At the MACE-MPA-0 (machine-learned potential) level, ZrNbIr10 (No. 12) shows an enthalpy of formation of -0.4 eV per atom. At the MACE-MPA-0 (machine-learned potential) level, Hf6MnAs2 (No. 189) shows an enthalpy of formation of -0.6 eV per atom. According to N12, PbCdSn2Te4 (No. 12) (remark: doubtful: it includes the strain energy of another functional's geometry) has an enthalpy of formation of -0.2 eV per atom. According to DFT-HSE06, Ca2MgPAs (No. 36) has an enthalpy of formation of -1.2 eV per atom. At the DFT-r2SCAN level, Ta3MoRu10Co2 (I4/mmm) shows an enthalpy of formation of -0.1 eV per atom. According to DFT-PBEsol, MoCo2 (No. 63) has an enthalpy of formation of 0.0 eV per atom. According to MS-B86bl, Cu2Al (No. 164) (remark: doubtful: it includes the strain energy of another functional's geometry) has an enthalpy of formation of -0.2 eV per atom. In the lab, Cu2Al (phase not stated) shows a formation enthalpy of -16.5 kcal/mol (298 K). At the MACE-MPA-0 (machine-learned potential) level, Mo3VTeSSe6 (No. 6) (remark: doubtful: it includes the strain energy of another functional's geometry) shows an enthalpy of formation of -0.6 eV per atom. At the SevenNet-l3i5 (machine-learned potential) level, rh-In2O3 shows an enthalpy of formation of -1.6 eV per atom. Measurements on it find a formation enthalpy of -925.92 kJ/mol (α, 298 K). At the SevenNet-0 (machine-learned potential) level, MoNiCu (No. 187) shows an enthalpy of formation of 0.0 eV per atom. At the DFT-r2SCAN level, TiTa2NbC4 (No. 123) shows an enthalpy of formation of -0.8 eV per atom. At the DFT-HSE06 level, an isolated sheet of MnSn2O2Cl2 (No. 12) (layer number N = 1) (remark: not the ground state; doubtful: it includes the strain energy of another functional's geometry) shows an enthalpy of formation of -1.4 eV per atom. At the r2SCAN+SOC level, Ta3Nb2Au (P4/mmm) shows an enthalpy of formation of 0.0 eV per atom. According to DFT (LDA), Ca3Sn5 (No. 63) (remark: doubtful: it includes the strain energy of another functional's geometry) has an enthalpy of formation of -0.6 eV per atom. At the SevenNet-l3i5 (machine-learned potential) level, Mn2V2Cr3Ru (No. 47) shows an enthalpy of formation of -0.1 eV per atom. According to WC, RhPtNiAl3 (P4mm) (remark: doubtful: it includes the strain energy of another functional's geometry) has an enthalpy of formation of -0.9 eV per atom. At the r2SCAN+rVV10 level, Co5Pd3 (No. 160) (remark: doubtful: it includes the strain energy of another functional's geometry) shows an enthalpy of formation of 0.1 eV per atom. According to DFT-HSE06, Ti3PdNi3P4 (Pm) (remark: doubtful: it includes the strain energy of another functional's geometry) has an enthalpy of formation of -1.0 eV per atom. According to DFT-HSE06, FrRuF6 (No. 166) has an enthalpy of formation of -2.3 eV per atom. According to rVV10, an isolated sheet of Hf2TiSe4Te2 (No. 8) (layer number N = 1) has an enthalpy of formation of -0.9 eV per atom. According to rev-vdW-DF2, a sheet of TaV3Te8 (R-3m) (1 layer) has an enthalpy of formation of -0.2 eV per atom. At the DFT-PBEsol level, Pt4Cu (R-3m) shows an enthalpy of formation of -0.1 eV per atom. At the rMS-RPBEl level, RbCrF6 (No. 148) (remark: doubtful: it includes the strain energy of another functional's geometry) shows an enthalpy of formation of -2.3 eV per atom. According to BLYP, CoNi3Cu2Al6 (No. 99) (remark: doubtful: it includes the strain energy of another functional's geometry) has an enthalpy of formation of -0.5 eV per atom. According to DFT-HSE06, Sn2BiSb3Te8 (No. 160) (remark: doubtful: it includes the strain energy of another functional's geometry) has an enthalpy of formation of -0.2 eV per atom. According to MACE-MPA-0 (machine-learned potential), Ba3SrAg4As2Sb2 (No. 8) has an enthalpy of formation of -0.8 eV per atom. At the DFT (LDA) level, Ba4SbTe2Br (No. 139) (remark: doubtful: it includes the strain energy of another functional's geometry) shows an enthalpy of formation of -1.7 eV per atom. At the DFT-PBEsol level, CaCu3Si2Ge2O12 (No. 12) shows an enthalpy of formation of -1.8 eV per atom. At the BEEF-vdW level, Pd5Sn (No. 67) (remark: doubtful: it includes the strain energy of another functional's geometry) shows an enthalpy of formation of -0.3 eV per atom. At the r2SCAN+rVV10 level, Ag4TeO4S (P213) shows an enthalpy of formation of -0.8 eV per atom. At the r2SCAN+D3(BJ) level, Al3In2GaSe6 (No. 8) shows an enthalpy of formation of -0.8 eV per atom. According to DFT-HSE06, Zr5Ti2N7 (No. 139) has an enthalpy of formation of -1.8 eV per atom.